Compound  Symmetry  System  Functional  Remark  Result  experiment
tetragonal La4Cu2O  I4/mmm, tetragonal  Vac(O)^× center, simulation box of 35 atoms  r2SCAN+D4  -  density of states within about 0.4 eV of the Fermi level 0.846 states/eV per atom  -
2H-SiC  P6_3mc, hexagonal  Pb(Si) center, 6.25% Pb-doped  TM  -  theoretical widest gap near the Fermi level 2.218 eV; theoretical gap between filled and empty levels 2.218 eV  undoped SiC (2H, P63mc): band gap = 3.2 eV
monoclinic LiFeSn2O6  C2/c, monoclinic  -  DFT-r2SCAN  not the ground state  lattice constant a 11.42 Å; lattice constant b 7.660 Å; lattice constant c 5.941 Å  -
orthorhombic CdHg2SeTe2  Imm2, orthorhombic  -  DFT-HSE06  doubtful: it includes the strain energy of another functional's geometry  formation energy -0.41 eV per atom  -
rhombohedral Fe2CoNi4(11-20)  R3m, rhombohedral  slab thickness = 3.7 Å  DFT-PBEsol  -  mean distance to the nearest neighbour 2.329 Å; distance between the film's outermost nuclei 2.365 Å; shortest distance between two atoms 2.207 Å  -
monoclinic Sc5S2(110)  C2/c, monoclinic  slab thickness = 11.0 Å  HISS  -  work function 3.23 eV  -
cubic LiZrCoGe  F-43m, cubic  Ge(Li)^× center, supercell size: 32 atoms, reference: pure elements  DFT-PBEsol  doubtful  formation energy 2.63 eV  -
tetragonal TaNi4P2  P4_2/mnm, tetragonal  -  DFT-HSE06  doubtful: it includes the strain energy of another functional's geometry  formation energy -0.64 eV per atom  -
monoclinic PdNb2S4Se2  C2/m, monoclinic  two-dimensional (2D) nanosheet, 1-layer slab  rVV10  -  cleavage energy 0.45 J/m²  -
HfZrSnS6  R3  -  HSE06+D3  -  theoretical band gap 1.47 eV  -
SiSn  P4322  (110) surface, 8.5 Å film, hydrogen-capped  DFT-PBEsol  -  ionization energy 4.58 eV  -
LaSc5Al4  P4/mmm  -  PET-OMAD-S (machine-learned potential)  without LO-TO splitting  highest zone-center phonon 289 cm⁻¹  -